{"compound": "2H-moly disulfide", "system": "substitutional Sr on the Mo site", "method": "r2SCAN+rVV10", "remark": "this charge state isn't settled", "strontium Bader net charge at a total defect charge of -3 [e]": 1.25}
{"compound": "gallium monoarsenide (GaAs)", "system": "substitutional Sr on the Ga site", "method": "DFT (r2SCAN)", "strontium Bader net charge at a total defect charge of -1 [e]": 1.38}